Calculated properties

At the CCSD(T)//ωB97X-D3(BJ) level, the gas-phase dissociative ionization e⁻ + MgH(tBu) → MgH⁺ + tBu + 2 e⁻ (remark: not checked against measurements) shows a minimum energy thermochemically required for the reaction at 0 K of 9.05 eV.

At the r²SCAN level, a Zn atom (bonded to 4 O; 3.14 Å from the defect) at an O vacancy holding two H (charge 0; as two H on metals; the missing O was bonded to 2 In and 1 Ga; nearest metals Ga at 1.8 Å, In at 2.1 Å, Zn at 3.0 Å, In at 3.2 Å and Zn at 3.4 Å) in amorphous In-Ga-Zn oxide (In:Ga:Zn = 5:1:6) (remark: such values missed their lab check; a learned potential made the glass; includes a lasting rearrangement of the glass) shows a nuclear quadrupole coupling constant C_Q of ⁶⁷Zn of 18.5 MHz and a η (EFG) of 0.75.

According to RPBE at r2SCAN's lattice, an O interstitial neighboring an interstitial H atom in HfZrO4 [Pc, No. 7] (polar ortho. phase, Hf and Zr (001) planes stacked alternately, O site of coordination number 3, net charge +1, C1 defect symmetry) has a hydrogen–oxygen bond distance in the defect center of 0.977 Å, a H...O separation between the hydrogen of the defect and the closest acceptor it points towards of 2.096 Å and an O-O bond distance at the defect site of 1.458 Å.

According to detailed balance with unit sticking on rev-vdW-DF2, CH3I adsorbed on Co/Si-terminated CoSi2(110) (remark: this method missed its lab check on binding energies) has a log₁₀ of the desorption rate coefficient in s⁻¹ at 200 °C of 7.1, a log₁₀ of the desorption rate coefficient in s⁻¹ at 300 °C of 8.5 and a log₁₀ of the desorption rate coefficient in s⁻¹ at 400 °C of 9.4.

At the rev-vdW-DF2 with HSE06 band edges level, an interstitial H atom in zincblende CdS (chemical potentials referenced to the elemental phases) (remark: not checked against measurements) shows an energy of defect formation with the Fermi level at the gap centre of 0.52 eV and a stable charge state q at midgap E_F of 1 e.

At the r2SCAN+rVV10 level, the reaction O-H* + MoF6 → O-MoF5* + HF at a full inhibitor layer of butylphosphonic acid (bound by BuPO3H2 + OH* → PC4H10O3* + H2O; 3.4 per nm²), less one molecule per cell, on amorphous SiO2 surface bearing 4.1 OH groups per nm² (surface cell area 1.45 nm²) (remark: an unconfirmed saddle; one patch of a glass that a learned potential made; the slab has a lower form) shows a Bader charge on the reacting O atom in the transition state of -1.38 e, a Bader charge on the reacting H atom in the transition state of 0.71 e, a Bader charge on the reacting Mo atom in the transition state of 3.17 e and a Bader charge on the reacting F atom in the transition state of -0.71 e.

At the r2SCAN-D4/SMD//B3LYP-D4 level, the aqueous cleavage of the Si-Si bond of Si(SiH3)(OH)2-SiH3 (a cluster model of silicon) by acid hydrolysis with H3O⁺ (3 further explicit waters, etchant at 1 mol/L, an alternative to the lowest path found, associative path) (remark: this method missed its lab check; probably too high, as the hydronium must stay beside the bond) shows a largest free energy barrier at 25 °C measured from the reactants or any preceding minimum of 140.6 kJ mol⁻¹.

At the r²SCAN level, an O atom (bonded to 1 In, 1 Ga and 1 Zn; 3.82 Å from the defect) at interstitial H (charge +1; as a hydroxyl; nearest metals In at 2.5 Å, Zn at 2.5 Å, In at 2.7 Å, In at 2.7 Å and Zn at 2.7 Å) in amorphous In-Ga-Zn oxide (In:Ga:Zn = 1:1:2) (remark: such values missed their lab check; a learned potential made the glass) shows a ¹⁷O QCC (C_Q) of 5.29 MHz and a η (EFG) of 0.24.

According to r²SCAN, one additional Cu atom in an amorphous SiOₓ network with x = 1.75 (E_F at midgap) (remark: not checked against measurements; the glass is a bond-switching model) has a charge state with the lowest formation energy of 1 e.

According to scalar-relativistic MP2, an isolated pair of neutral Zn and Os atoms (lowest electronic state found, spin-unrestricted) (remark: unlike r2SCAN's) has a net unpaired electron count at an internuclear distance of 1.4 Å of 0.00 and a net unpaired electron count at an internuclear distance of 1.8 Å of 2.

According to r2SCAN ΔSCF on r2SCAN+rVV10 geometries, a Cl atom (bonded to Al; one of 3 alike) of intact adsorbed AlCl3 on silicon (100) surface in the 2×1 reconstruction with one hydrogen atom bonded to each dimer atom (areal coverage of 0.85 per square nanometer) (remark: its lab check passed, but had no case like this) has a Cl 2p3/2 binding energy (referenced to the vacuum level of the adsorbate-free surface, calibrated to one measured line) of 203.92 eV.

At the harmonic transition-state theory on optB88-vdW//rev-vdW-DF2 level, the reaction AlH3F* + RuF4* → RuHF4* + AlH2F* on Al-terminated RuAl(100) (remark: the same calculation in rev-vdW-DF2 missed its lab check on barriers; the barrier may be too low, as DFT didn't follow the whole path) shows a 200 °C forward rate constant per site at unit coverages, log10(k/s⁻¹) of -3.7, a 300 °C forward rate constant per site at unit coverages, log10(k/s⁻¹) of -0.7, a 400 °C forward rate constant per site at unit coverages, log10(k/s⁻¹) of 1.5 and a log10(k_rev/s⁻¹) at 300 °C, per site at unit coverages of 6.0.

At the RPBE on r2SCAN geometries level, Y on Rh's site at the coherent twin boundary on (111) in Rh [Fm-3m, No. 225] (remark: not checked against measurements) shows a segregation energy at the site closest to the fault plane (negative = bound) of -0.051 eV and a segregation energy at the lowest-energy site near the fault (negative = bound) of -0.118 eV.

At the r2SCAN-D4//ωB97X-D3(BJ) level, F atom elimination from NbOF2 upon gas-phase electron capture to leave the NbOF⁻ anion (remark: not checked against measurements; a ground state's spin is unsure) shows a minimum energy thermochemically required for the reaction at 0 K of 5.01 eV.

At the ωB97M-V//ωB97X-D3(BJ) level, the gas-phase ion-pair formation e⁻ + PdCl2(PMe3) → PdCl(PMe3)⁺ + Cl⁻ + e⁻ (remark: not checked against measurements) shows a minimum energy thermochemically required for the reaction at 0 K of 6.85 eV.

At the harmonic transition-state theory on r2SCAN+rVV10//rev-vdW-DF2 level, the reaction of adsorbed TiF4 with adsorbed H to form adsorbed TiF3 and adsorbed HF on the Al-terminated (110) facet of Al3Ti (remark: the same calculation in rev-vdW-DF2 missed its lab check on barriers; may include the slab's own magnetism; the saddle is only one stage's, and another may be higher; DFT didn't follow the whole path) shows a 200 °C forward rate constant per site at unit coverages, log10(k/s⁻¹) of -11.1, a 300 °C forward rate constant per site at unit coverages, log10(k/s⁻¹) of -6.5, a 400 °C forward rate constant per site at unit coverages, log10(k/s⁻¹) of -3.3 and a log10(k_rev/s⁻¹) at 300 °C, per site at unit coverages of 11.3.